DFT results

At the rev-vdW-DF2 level, the band of the symmetric C-H stretch of CH3 bonded to Al (3 modes per cell) at the reacting site after the step O-SiMe3* + [AlMe2(OiPr)]2 → O-Al2Me3(OiPr)2* + SiMe4 (earlier: SiMe3(NMe2) binds at O-H and loses NMe2 as HNMe2) on α-cristobalite SiO2(101) with 4.9 single silanols per nm² (1.6 nm² cell) (remark: not checked against measurements; the product may have lower forms) shows an infrared intensity (per cell, field normal to the surface) of 9.1 km/mol. According to PBEsol, the band of the rock of CH3 bonded to Ge (mixed with the scissor of GeH2 bonded to C and Si; the higher in wavenumber of 2 such; one mode per cell) at the reacting site after the step GeH3CH3(g) → GeH2CH3* + H* (at the two atoms of one dimer (bare Si and bare Si)) on silicon (001) (clean, 2x1 reconstruction) (cell area 2.4 nm²) (remark: not checked against measurements; the product may have lower forms; rough, from few k-points) has an infrared intensity (per cell, summed over both in-plane directions) of 43 km/mol.